We ran HSE06 hybrid DFT on calcium hafnium nitride (CaHfN2) in R-3m and found that its calculated band gap is 1.46 eV.